formula; space group; theory; remark; ΔH_mix relative to BaPbO3 (Imma) and BaSnO3 (Imma) [meV/atom]
Ba2O6PbSn; C2/m, No. 12; MACE-MPA-0 (machine-learned potential); doubtful: the cell and its end members may not have kept one structure; 8.321